DFT results

DFT-r2SCAN run on Ti-Cu-Ga-Al compound Ti₂Cu₄GaAl [P4/mmm] finished: plasma energy = 4.60 eV, square root of the mean-square Fermi velocity = 5.20 ×10⁵ m/s, resistivity–mean free path product (ρλ) = 12.4 ×10⁻¹⁶ Ω m², minimum plasma frequency = 4.48 eV, plasma frequency along the direction where it is highest = 4.84 eV, best-axis ρλ = 11.4 ×10⁻¹⁶ Ω m²
r2SCAN with spin–orbit coupling run on lead zirconium titanium oxide Pb₂ZrTiO₆ [R3m] finished: electronic band gap at the r2SCAN+SOC level = 2.96 eV
DFT-r2SCAN run on Ta-Pt-Al compound Ta₂Pt₉Al [P4/mmm] finished: mean atomic volume = 15 Å³/atom
r2SCAN+rVV10 run on barium indium arsenide Ba₃InAs₃ [Pnma] finished: Bader partial charge averaged over Ba sites = 1.31 e, Bader partial charge averaged over In sites = 0.56 e, Bader partial charge averaged over As sites = -1.49 e
DFT-r2SCAN run on lanthanum iridium germanide LaIr₆Ge₆ [P6/mmm] finished: free-carrier plasma energy without interband screening = 4.69 eV, smallest principal Drude plasma energy ħω_p = 2.12 eV, ħω of the lowest plasmon = 18.02 eV, fraction of incident sunlight absorbed by an opaque specimen = 41 %, daylight transmittance of a 10 nm film = 21 %, spectral width of the hyperbolic regime = 0.53 eV
DFT-r2SCAN run on CaClLiMoO₄ [P2₁/m] finished: shortest Mo–O distance = 1.75 angstrom, shortest Li–O distance = 2.07 angstrom, shortest Ca–O distance = 2.26 angstrom, shortest Li–Cl distance = 2.62 angstrom
DFT-r2SCAN run on Y-Sc-In compound Y₂ScIn₂ [P4/mbm] finished: partial DOS of Y 4d states at EF per eV and Y atom = 0.88, partial DOS of Sc 3d states at EF per eV and Sc atom = 0.93, partial DOS of In 5s states at EF per eV and In atom = 0.004, partial DOS of In 5p states at EF per eV and In atom = 0.26
r2SCAN+rVV10 run on magnesium tin bromide Mg₅SnBr₁₂ [C2/m] finished: number of electrons in occupied 5s states per Sn atom = 2.0, band center ε_5s − E_VBM of occupied Sn states = -4.89 eV, number of electrons in occupied 5p states per Sn atom = 1.5, number of electrons in occupied 4p states per Br atom = 5.6, band center ε_4p − E_VBM of occupied Br states = -2.72 eV
DFT-r2SCAN run on vanadium platinum nitride V₂PtN [R-3m] finished: zz component of the V electric-field-gradient tensor in its principal axis system = -0.45 ×10²¹ V/m², electric field gradient asymmetry η at the vanadium nucleus = 0.00, absolute value of eQV_zz/h at the vanadium nucleus = 0.562 MHz, frequency of the uppermost V NQR line = 0.120 MHz, zz component of the N electric-field-gradient tensor in its principal axis system = 0.06 ×10²¹ V/m², electric field gradient asymmetry η at the nitrogen nucleus = 0.00
DFT-r2SCAN run on strontium praseodymium rhodium oxide Sr₃PrRhO₆ [R-3c] finished: in-plane electron effective mass m*ab = 4.6 m₀, electron effective mass along [001] = 2.3 m₀
DFT-r2SCAN run on Ni-Rh-Ir-Pt compound Ni₂Rh₄IrPt₂ [C2/m] finished: ΔHf = 0.0 eV atom⁻¹
DFT-r2SCAN run on Y-Sc-Au compound YSc₃Au₄ [R-3m] finished: 11 component of the elastic stiffness tensor in Voigt notation = 168 GPa, 12 component of the elastic stiffness tensor in Voigt notation = 80.1 GPa, 13 component of the elastic stiffness tensor in Voigt notation = 82.1 GPa, 33 component of the elastic stiffness tensor in Voigt notation = 111 GPa, 44 component of the elastic stiffness tensor in Voigt notation = 37.5 GPa, 14 component of the elastic stiffness tensor in Voigt notation = -9.7 GPa
r2SCAN+rVV10 run on barium scandium antimonide BaScSb [P4/nmm] finished: modulus of the Ba atomic spin moment with SO coupling = 0.21 μ_B, modulus of the Sc atomic spin moment with SO coupling = 0.78 μ_B, net spin moment with SOC = 1.95 μB per formula unit
DFT-r2SCAN run on Sr-Ca-Au compound Sr₂Ca₆Au [Fm-3m] (remark: metallic, and in good metals electrons carry most of the heat) finished: bulk modulus divided by modulus of rigidity = 2.33, longitudinal wave velocity = 3.23 km/s, transverse speed of sound = 1.69 km/s, average sound velocity = 1.89 km/s, characteristic Debye temperature Θ = 161 K, minimum phonon thermal conductivity = 0.30 W m⁻¹ K⁻¹
r2SCAN+rVV10 run on C₁₈H₁₀Cl₂ [P-1] finished: hole effective mass along a direction 18° from [1−10] = 2.2 m₀, hole effective mass along a direction 25° from [110] = 3.4 m₀
r2SCAN+rVV10 run on thallium silver tin sulfide Tl₂AgSn₃S₈ [R3m] finished: Bader partial charge averaged over Tl sites = 0.65 e, Bader partial charge averaged over Ag sites = 0.57 e, Bader partial charge averaged over Sn sites = 1.70 e, Bader partial charge averaged over S sites = -0.87 e
r2SCAN+U run on Cu3(PO4)2 [P21/c] finished: magnetic moment per atom = 0.1 Bohr magnetons per atom
DFT-r2SCAN run on scandium zinc germanide Sc₂Zn₆Ge₃ [P-62m] finished: resistivity × MFP, worst axis = 50.3 ×10⁻¹⁶ Ω m²
r2SCAN shifted to the HSE06 gap run on sodium silver aluminum fluoride NaAg₂AlF₆ [R-3] finished: direct optical absorption onset E_onset at 1 μm⁻¹ = 5.09 eV, theoretical E_onset − Eg = 0.63 eV, direct optical absorption onset E_onset at 10 μm⁻¹ = 7.34 eV, α_direct at λ = 589 nm = 0.00 per μm, maximum theoretical PV efficiency for a 0.5-micrometer-thick absorber (direct absorption only) = 0.0 %
DFT-r2SCAN run on lithium gallium aluminum sulfide Li₂GaAlS₄ [I-4] finished: Bader partial charge averaged over Li sites = 0.89 e, Bader partial charge averaged over Ga sites = 1.34 e, Bader partial charge averaged over Al sites = 2.35 e, Bader partial charge averaged over S sites = -1.37 e
DFT-r2SCAN run on scandium ruthenium germanide ScRu₂Ge₂ [I4/mmm] finished: mean Bader basin volume V_Bader of Sc = 12.2 Å³, mean Bader basin volume V_Bader of Ru = 19.4 Å³, mean Bader basin volume V_Bader of Ge = 16.6 Å³
DFT-r2SCAN run on La-Pt-Sn compound La₃Pt₂Sn₃ [Cmcm] finished: partial DOS of La 5d states at EF per eV and La atom = 0.39, partial DOS of La 4f states at EF per eV and La atom = 0.058, partial DOS of Pt 5d states at EF per eV and Pt atom = 0.16, partial DOS of Sn 5s states at EF per eV and Sn atom = 0.018, partial DOS of Sn 5p states at EF per eV and Sn atom = 0.25
DFT-r2SCAN run on Ba-Pd-Ag compound BaPd₂Ag₁₀ [Fmmm] finished: ⟨ε2^inter⟩ (800–2500 nm) = 36
DFT-r2SCAN run on Ag₂GeS₂Se₂Sr [C2] finished: bulk modulus divided by modulus of rigidity = 2.71, longitudinal wave velocity = 3.49 km/s, transverse speed of sound = 1.74 km/s, average sound velocity = 1.95 km/s, characteristic Debye temperature Θ = 201 K, minimum phonon thermal conductivity = 0.46 W m⁻¹ K⁻¹